DFT results

According to r2SCAN, Ni substituting for Si at the (110) twin boundary in MnP-type NiSi (2.94 solute atoms per nm²) has a d_min(Ni-Si) of 2.27 angstrom, a d_min(Ni-Ni) of 2.42 angstrom, a Bader partial charge on the Ni solute of -0.19 e and a grain boundary expansion relative to the clean boundary, measured along the boundary normal of -0.11 angstrom.
According to r2SCAN, the Ni-substituted (112)[1-10] STGB (Mo site) of C11b MoSi2 (solute coverage 1.22 atoms/nm²) has a d_min(Ni-Si) of 2.37 angstrom, a d_min(Ni-Mo) of 2.97 angstrom, a Bader partial charge on the Ni solute of -0.30 e and a grain boundary expansion relative to the clean boundary, measured along the boundary normal of -0.01 angstrom.
At the r2SCAN level, Ni-for-Si substitution at the (011) twin boundary of C54-TiSi2 (coverage of 3.53 solute atoms per nm², with c the longest axis and a the shortest) shows a d_min(Ni-Si) of 2.26 angstrom, a d_min(Ni-Ti) of 2.55 angstrom, a Bader partial charge on the Ni solute of -0.62 e and a grain boundary expansion relative to the clean boundary, measured along the boundary normal of -0.03 angstrom.